Computed values

With r2SCAN+U, we obtain for CrTaO4 [P2/c] an elastic constant C44 of 102 GPa, an elastic constant C55 of 124 GPa, an elastic constant C66 of 113 GPa, an elastic constant C15 of -14.4 GPa, an elastic constant C25 of -17.3 GPa and an elastic constant C35 of -49.0 GPa.
With DFT-r2SCAN, we obtain for Ni2Pt [Cmcm, #63] a magnitude of the Ni spin magnetic moment with spin-orbit coupling of 0.86 Bohr magnetons, a magnitude of the Pt spin magnetic moment with spin-orbit coupling of 0.38 Bohr magnetons and a total spin moment M_spin with spin–orbit coupling (SOC) of 1.95 μB per formula unit.